Within r²SCAN on r²SCAN+rVV10 geometries, an isolated slab with 6 metal-atom layers built from bulk ferroelectric Pca21 ZrO2 in the (001) orientation (polar axis c, 1×2 cell, with 2 × (OH⁻ added on the positive face and H⁺ added on the negative face), doped with 1 Mg for Zr and 1 O vacancy per 53 Å² cell, dopants in the outermost cation layer at the polarization's negative face) (remark: the same calculation in r2SCAN+rVV10 missed its lab check; the doped film is only metastable with the dopants in the middle; includes a rearrangement of a face with the dopants in the middle) is found to have a segregation energy from the film's middle (negative if favorable) of -0.645 eV per Mg.

Within one-shot HSE06 on r²SCAN+rVV10 orbitals and geometries, an isolated slab with 6 metal-atom layers built from bulk ferroelectric Pca21 HfO2 in the (001) orientation (polar axis c, 1×2 cell, with 2 × (OH⁻ added on the positive face and H⁺ added on the negative face), doped with 1 Mg for Hf and 1 O vacancy per 52 Å² cell, dopants in the outermost cation layer at the polarization's positive face) (remark: the same calculation in r2SCAN+rVV10 missed its lab check; the doped film is only metastable with the dopants in the middle; includes a lasting rearrangement of the host with the dopants in the middle; includes a rearrangement of a face with the dopants in the middle) is found to have a segregation energy from the film's middle (negative if favorable) of -0.069 eV per Mg.